Simulation summary

Ta4NbW (C2/m) | r2SCAN | shortest Nb nearest-neighbour distance: 2.828 angstrom | maximum distance from Nb to its first-shell neighbors: 2.838 angstrom
Ga5InP6 (P3m1, #156) | PET-OMat-S+D3(BJ) (machine-learned potential) (remark: without LO-TO splitting) | highest phonon wavenumber at q = 0 (without LO–TO splitting): 388 cm-1